crystal, space group, system, theory, remark, surface energy [J/m²]
RhBiSe (001), P213, 6.3 Å film, DFT (r2SCAN), -, 0.76
AlB2-type HfB2 (11-20), -, 7.8 Å film, DFT (LDA), doubtful: it includes the strain energy of another functional's geometry, 4.33
Rh4PtAl5 (110), P4/mmm, 4.2 Å film, hybrid DFT (HSE06), doubtful: it includes the strain energy of another functional's geometry, 2.00
CsBr3 (11-20), R-3m, 16.0 Å film, hybrid DFT (HSE06), -, 0.06
V2Ti2O7 (010), C2/m, 12.8 Å film, DFT (r2SCAN), -, 1.20
LaPtGe3 (100), I4mm, 4.5 Å film, HISS, doubtful: it includes the strain energy of another functional's geometry, 0.93
Ba2Ca3Ag2 (110), C2/m, 12.6 Å film, PET-MAD-S 1.6 (machine-learned potential), -, 0.56
CaFeO2Cl (100), C2/m, 9.4 Å film, hybrid DFT (HSE06), not the ground state; doubtful: it includes the strain energy of another functional's geometry, 0.81
rocksalt GaN (110), -, 7.5 Å film, WC, doubtful: it includes the strain energy of another functional's geometry, 2.00
TiAuCuIn (110), F-43m, 9.0 Å film, MACE-MPA-0 (machine-learned potential), -, 1.00
HfZr3Nb, P-1, "(010) surface, 14.0 Å film", SevenNet-l3i5 (machine-learned potential), -, 0.99
beta-RbCrCl3 (110), -, 12.0 Å film, r2SCAN+rVV10, not the ground state; doubtful: it includes the strain energy of another functional's geometry, 0.16
BaNiGa2 (10-10), R-3m, 7.2 Å film, DFT-PBEsol, -, 1.05
MgMo4Ir5 (110), P4/mmm, 5.9 Å film, DFT-PBEsol, -, 3.23
ordered Rb0.2K0.8F (010), C2/m, 7.6 Å film, HISS, doubtful: it includes the strain energy of another functional's geometry, 0.40
ZnSeF (100), C2, 6.8 Å film, DFT-PBEsol, -, 0.18
Bi2Pd (110), Fm-3m, 9.5 Å film, DFT (r2SCAN), -, 0.56
CsRbCaCl4 (100), I4mm, 10.6 Å film, DFT (r2SCAN), -, 0.19
RbKS (001), Pnma, 9.4 Å film, PET-MAD-S 1.6 (machine-learned potential), -, 0.29
SnCoGe (110), F-43m, 14.5 Å film, r2SCAN+rVV10, -, 1.26
Sc2Ni2Si (100), Immm, 7.8 Å film, hybrid DFT (HSE06), doubtful: it includes the strain energy of another functional's geometry, 1.85
PdCuSn2 (11-20), P-3m1, 8.2 Å film, DFT-PBEsol, -, 1.12
ordered Tl2S0.5Se0.5 (010), C2/m, 6.5 Å film, PET-OMat-S (machine-learned potential), -, 0.19
YZrAs (100), P4/nmm, 10.2 Å film, hybrid DFT (HSE06), doubtful: it includes the strain energy of another functional's geometry, 1.45